PbSr4Se5 in I4/mmm, No. 139, constrained to the Sr4PbS5 lattice by DFT (PBEsol) => mean electron mass 0.16 electron masses
silyl fluoride (SiH3F) in P2_1/c, No. 14, [001]–[010] shear strain: +1.5% by rVV10 => mean electron mass 0.80 electron masses
PbCs2Te2 in Ibam, No. 72, -2.4% biaxial strain parallel to (001) by DFT (PBEsol) (remark: doubtful) => mean electron mass 1.21 electron masses
SrHOF in P6_3mc, No. 186, [1-100]–[11-20] shear strain: +1.5% by DFT (r2SCAN) => mean electron mass 0.50 electron masses
C7H5NO5 in P-1, No. 2 by r²SCAN+D3(BJ) => mean electron mass 3.50 electron masses
SnH3Cl in Cmc2_1, No. 36 by revTPSS => mean electron mass 0.54 electron masses
CH6N4O4 in P2_1/c, No. 14, at a pressure of 6 GPa by rVV10 (remark: doubtful) => mean electron mass 3.46 electron masses
corundum-type Ta2Mg4O9, at a pressure of 12 GPa by DFT (PBEsol) => mean electron mass 1.08 electron masses
Y2S2Se in C2, No. 5 by DFT (PBEsol) => mean electron mass 0.43 electron masses
C2H4N2O2 in P2_1/c, No. 14, at a pressure of 1.5 GPa by HLE17 => mean electron mass 1.91 electron masses
SnZrSi2O8 in I-4, No. 82, +1.5% biaxial strain parallel to (001) by mBJ => mean electron mass 0.62 electron masses
MgMnSe2 in P-4m2, -1% biaxial strain in the (001) plane by DFT-LDA => mean electron mass 1.78 electron masses
BaSrY2O5 in P-1, P-1 order with 100% unlike pairs by DFT-LDA => mean electron mass 0.69 electron masses
CBr3F3Ge in C2/m, No. 12 by DFT-LDA => mean electron mass 1.59 electron masses
LaOH in F-43m, No. 216 by vdW-DF3-opt1 => mean electron mass 0.99 electron masses
Rh3Li2NaS6 in R-3, No. 148, ε_[0001] = -0.8%, uniaxial by vdW-DF-cx (remark: doubtful) => mean electron mass 0.40 electron masses